DFT results

Crystal  Case  Theory  Remark  Result
TiN(001)/m-HfO2(010)/TiN(001) (+3.7 O/nm²)  Hf atom (bonded to 6 O at 1.99 to 2.21 Å; bonded to the added O; 3.1 Å into the monoclinic HfO2(010) from the electrode's outer plane) at interstitial O (1.7 Å into the monoclinic HfO2(010) from the electrode's outer plane) in a stack  LAK ΔSCF on r²SCAN geometries  atoms' shifts narrowly missed their lab check; one small model of the interface; includes a wider rearrangement of the stack; a final state screened by an electron from the metal, up to 1 eV under the poorly screened one; the shift's zero is unsure by a few tenths of an eV; the frozen core made Hf's shifts 21% too large in test molecules  Hf 4f binding energy minus its mean over atoms 3 to 5.5 Å from the metal in monoclinic HfO2(010) without the defect -0.34 eV
the reaction cyclo[CCCHCHCHCH]* → CCHCHCHCHC* on Mo(110)  -  RPBE//rev-vdW-DF2  not checked against measurements  ΔE of reaction with adsorbates at infinite separation -0.07 eV
dissociation of adsorbed MoO2(NH3)Br into adsorbed MoO2(NH2)Br and H on Mo/N-terminated β-Mo2N(001)  -  r²SCAN+rVV10//rev-vdW-DF2  the same calculation in rev-vdW-DF2 missed its lab check  activation energy from the adsorbed reactant 0.54 eV
gaseous RhH(CO)2  name: dicarbonylhydridorhodium  ωB97M-V without VV10//ωB97X-D3(BJ)  not checked against measurements  static isotropic electronic polarizability α_iso 10.4 Å^3